Simulation summary

We ran r²SCAN, for the best-conducting or the mean polarisation on RaPt₂ [Fd3̄m, no. 227] and found that its energy of the lowest plasmon for the best-conducting or the mean polarisation is 7.75 eV.